{"compound": "third saddle point along the aqueous-phase hydrolysis of the Si-N bond of the SiF3-N(SiH3)2 cluster (silicon nitride model)", "system": "1 further explicit water, in pure water, associative path; at this point: Si-N breaks", "method": "ωB97M-V/SMD//B3LYP-D4", "WBI(Si–N_leaving)": 0.21, "q_IAO(central Si) [e]": 2.05, "leaving-nitrogen IAO charge [e]": -1.14}
{"compound": "m-phase HfO2(001) on an amorphous SiO2 layer", "system": "Si atom (bonded to 3 O at 1.61 to 1.67 Å and 1 Si at 2.38 Å; 1.4 Å from the defect's centre; 0.9 Å into the amorphous SiO2 from the interface) at an O vacancy (charge 0; 1.9 Å into the amorphous SiO2 from the interface) in a stack", "method": "r2SCAN ΔSCF on HSE06 geometries", "remark": "atoms' shifts narrowly missed their lab check; one small model of the interface; the frozen core made Si's shifts 12% too large in test molecules", "Si 2p XPS peak shift toward higher binding energy from the average position inside the amorphous SiO2 before the defect is introduced [eV]": -1.43}
{"compound": "β-Si3N4(0001) with NH2 and NH coverages of 6.0 and 6.0 nm⁻²", "system": "etch step (*N)2(*NH)SiCl + HF(g) → (*N)(*NH)SiClF + *NH (HF breaking the Si-N back bond (to *N)), simulation box with 1.50 nm² in-plane area", "method": "HSE06-D3(BJ)//r2SCAN+rVV10", "remark": "r2SCAN+rVV10 missed its lab check on barriers; a higher saddle may lie on the way; the saddle covers only a later part of the step", "activation energy E_a with respect to the adsorbed reactant state [eV]": 1.77, "ΔE_TS vs. isolated reactants [eV]": 1.02}
{"compound": "amorphous Ga-Zn oxide (Ga:Zn = 1:1)", "system": "O atom (bonded to 2 Ga and 1 Zn; 2.73 Å from the defect) at an O vacancy holding two H (charge +2; as one H on metal and a hydroxyl; the missing O was bonded to 2 Ga and 1 Zn; nearest metals Ga at 1.5 Å, Zn at 2.4 Å, Ga at 2.5 Å, Zn at 3.1 Å and Zn at 3.3 Å)", "method": "LAK on r2SCAN geometries", "remark": "such values missed their lab check; a learned potential made the glass", "C_Q(¹⁷O) [MHz]": 4.09}
{"compound": "ordered Ga0.5Al0.5Sb", "space_group": "P-4m2, No. 115", "system": "Pd dopant on an Al site (PdAl), ordered alloy", "method": "HSE06", "remark": "spin-orbit coupling matters here, and is left out; may be too deep; less sure for a partly filled d or f shell", "E(0/-) - E_VBM [eV]": 0.50, "E_CBM - E(0/-) [eV]": 0.60}
{"compound": "amorphous phase of In-Ga-Zn-O with 3:2:1 cation stoichiometry", "system": "Ga atom (bonded to 5 O; 2.99 Å from the defect) at interstitial H (charge -1; as H on metal; nearest metals In at 1.8 Å, In at 1.9 Å, Ga at 2.9 Å, Ga at 3.0 Å and Ga at 3.1 Å)", "method": "r2SCAN", "remark": "such values missed their lab check; a learned potential made the glass; usually not the lowest form at this charge; includes a lasting rearrangement of the glass", "C_Q(⁷¹Ga) [MHz]": -22.7, "asymmetry parameter of the nuclear quadrupole interaction": 0.20}
{"compound": "SnF4(001)", "system": "reaction Sn(CH3COO)2* + 2 F* → Sn vacancy + SnF2(CH3COO)2(g) at a top Sn atom (originally bonded to 6 F), periodic surface cell, 1.65 nm² in area", "method": "HSE06-D3(BJ)//r2SCAN+rVV10", "remark": "not checked against measurements", "energy cost of releasing the etch product from the surface into the gas phase [eV]": 3.37}
{"compound": "RuSi", "space_group": "Pm-3m", "system": "interstitial Mn", "method": "RPBE on r2SCAN geometries", "remark": "not checked against measurements; it pushes an atom of Si off its site", "Mn defect formation energy (reference: elemental bulk Mn) [eV]": 5.65}
{"compound": "dissociation of adsorbed RuOF4 into adsorbed RuF4 and O on Si-precovered Ru(0001) (11.8 Si atoms per nm²)", "system": "slab area 1.02 × 10⁻¹⁴ cm² per cell", "method": "harmonic transition-state theory on rev-vdW-DF2", "remark": "this method missed its lab check on clean surfaces' barriers; the layer has a lower arrangement that the search missed; the surface itself rearranges; no saddle was found on the path; may be too fast, as any rise to the separated fragments isn't counted; further bonds break past the saddle", "log10 of the fraction of gas-phase collisions with the surface that lead to reaction at 300 °C": 0.0}
{"compound": "Zr3Al", "space_group": "Pm-3m, No. 221", "system": "O–vacancy complex (O(i)–V(Zr))", "method": "LAK + defect scattering theory", "remark": "not checked against measurements", "residual resistivity increase per at.% of defects, dilute limit [μΩ cm per at.%]": 47.2}
{"compound": "alpha-Al2O3", "space_group": "R-3c", "system": "Co on Al's site, charge +1, spin 1/2, about C3 symmetry, nucleus: Al with 6 O at 1.83 to 2.01 Å, 2.64 Å from the atom with the most spin", "method": "HSE06", "²⁷Al nuclear quadrupole coupling constant (NQCC) [MHz]": 4.58, "nuclear quadrupole coupling asymmetry η": 0.00, "N↑ − N↓ in the atom's Voronoi cell [electrons]": 0.002, "s-projected spin magnetization within the atom's PAW sphere [electrons]": 0.001, "l = 1 component of the spin population in the atom's PAW sphere [electrons]": 0.001}
{"compound": "first-order saddle point on the gas-phase protolysis pathway from GaH(CH3)2 + H2 to GaH2(CH3) + CH4", "system": "on the singlet potential energy surface", "method": "ωB97X-D3(BJ)", "absolute value of the imaginary frequency [1/cm]": 1506, "internuclear distance R(Ga–H) of the additional bond between the two reactant fragments [Å]": 1.68, "MBO of the extra Ga–H bond between the two reactants": 0.30, "sum of Hirshfeld charges on the atoms of the first reactant [e]": 0.02}
{"compound": "(101) surface of α-cristobalite SiO2 with 4.9 Q³ silanols/nm²", "system": "loss peak (mostly the bend of CH bonded to two C and Hf) in the infrared difference spectrum (after less before, reacting groups only, field normal to the surface, 20 cm-1 line width) of the step O-Hf(C5H5)(NMe2)(OH)* + H2O → O-Hf(C5H5)(OH)2* + HNMe2 (earlier: HfCp(NMe2)3 binds at O-H and loses NMe2 as HNMe2, then H2O replaces the grafted group's NMe2 with OH, releasing HNMe2), computational cell 1.6 nm² in area", "method": "r2SCAN+rVV10", "remark": "such values missed their lab check in r2SCAN+rVV10; the product may have lower forms", "harmonic vibrational wavenumber ν̃ [1/cm]": 1466}
{"compound": "NbN(100) surface carrying 5.2 adsorbed hydrogen atoms per nm², with no adsorbates beforehand", "system": "periodic surface cell, 0.78 nm² in area", "method": "rev-vdW-DF2//r2SCAN+rVV10", "remark": "a rebuilt layer, which a real surface needn't reach", "Φ [eV]": 3.75, "work function change relative to the unmodified surface [eV]": 0.19}
{"compound": "interstitially incorporated V in amorphous Cu50Ta50", "system": "starting positions at the largest voids, after relaxation, mean over sites", "method": "r2SCAN", "remark": "this method missed its lab check; a learned potential made the glass; single hops understate the barrier to diffusion", "smallest single-jump activation barrier [eV]": 1.00}
{"compound": "bare TiO2 anatase (101) surface", "system": "surface Ti atom (bonded to 5 O, and to Cl of the adsorbate; 0.8 Å below the adsorbate-free surface's top heavy atom) beside intact adsorbed Si2Cl6, adsorbate coverage of 0.86 per nm²", "method": "HSE06 ΔSCF on r2SCAN+rVV10 geometries", "remark": "its lab check passed, but had no case like this; its calibration, in a metal, may not carry over; at best metastable, as a reacted form is lower; less sure for a transition metal in a compound", "binding energy E_b of the titanium 2p3/2 level with respect to the vacuum level of the surface without adsorbates (calibrated to one measured line) [eV]": 463.52}
{"compound": "O2* → 2 O* on Rh(111) with 2.5 nm⁻² of preadsorbed Me-amd", "system": "1.57 nm² cell, Me-amd: N,N'-dimethylacetamidinate", "method": "optB88-vdW//rev-vdW-DF2", "remark": "the same calculation in rev-vdW-DF2 missed its lab check on clean surfaces' barriers; any barrier to entering the layer is left out", "E_TS − E(gas-phase reactant) [eV]": -2.01}
{"compound": "an O vacancy with added N near the interface of amorphous Al2O3 on β-Ga2O3(-201)", "system": "0.7 Å into the amorphous Al2O3 from interface 2", "method": "r2SCAN", "remark": "one site in one model; a lower structure may be missing; not checked against measurements", "passivation reaction energy (negative if exothermic) exchanging atoms with N2 molecules (Fermi level at mid-gap of β-Ga2O3) [eV]": 2.15, "passivation reaction energy (negative if exothermic) from NH3, releasing 3/2 H2 (Fermi level at mid-gap of β-Ga2O3) [eV]": 3.14}
{"compound": "polar orthorhombic (Pca21) HfO2 with S on 1.56% of the anion sites", "system": "stress-free, Hf32O63S cell, uniform polarization reversal with the polar and spacer layers swapping roles", "method": "HSE06 on r2SCAN+rVV10 geometries", "remark": "not checked against measurements; may be too low, as this method's own top may lie elsewhere", "ferroelectric switching energy barrier [meV per formula unit]": 42.9}
{"compound": "zinc telluride", "space_group": "F-43m, No. 216", "measured": "a = 6.09 Å (zincblende, 300 K)", "method": "PBEsol", "lattice parameter a [Å]": 6.069}
{"compound": "an extra Mo atom in amorphous Ta50Si20N30", "system": "relaxed from the largest voids, mean over sites", "method": "r2SCAN", "remark": "not checked against measurements; a learned potential made the glass; the glass settled further at some sites; an estimate, as the glass settled further at some sites", "formation energy in the Mo-rich limit (bulk Mo reference) [eV]": 0.27}
{"compound": "rutile SnO2", "space_group": "P42/mnm", "system": "Al on Sn's site next to Nb on Sn's site, charge +1, spin 1/2, about Cs symmetry, nucleus: Nb with 6 O at 1.89 to 2.08 Å, part of the defect, 4.69 Å from the atom with the most spin", "method": "r2SCAN on HSE06 geometries", "remark": "not checked against measurements", "⁹³Nb quadrupolar coupling constant (C_Q) [MHz]": -62.7}
{"compound": "Hf-on-Ga substitutional defect near the amorphous HfO2/amorphous InGa3Zn2O8 heterointerface", "system": "2.8 Å into the amorphous InGa3Zn2O8 from interface 1, at a site bonded to 4 O, Fermi level at the VBM of amorphous InGa3Zn2O8, against hcp Hf and α-Ga", "method": "HISS", "remark": "one site in one model; includes a wider rearrangement of the stack; not converged with the cell's size; a hybrid's energy for a metal is a doubtful reference; not checked against measurements", "E^f (q = +1) [eV]": -7.62}
{"compound": "amorphous Ga-Zn oxide (Ga:Zn = 2:1)", "system": "O atom (bonded to 2 Ga and 1 Zn; 3.21 Å from the defect) at an O vacancy (charge 0; the missing O was bonded to 3 Ga; nearest metals Ga at 1.3 Å, Ga at 1.8 Å, Ga at 2.9 Å, Zn at 3.4 Å and Ga at 3.5 Å)", "method": "r2SCAN", "remark": "not checked against measurements; a learned potential made the glass; includes a lasting rearrangement of the glass; with the core hole its sign may differ", "initial-state O 1s core-level shift (CLS) from the mean O binding energy in the defect-free film [eV]": 0.15, "initial-state O 1s core-level binding energy shift relative to the same atom in the defect-free structure [eV]": 0.35}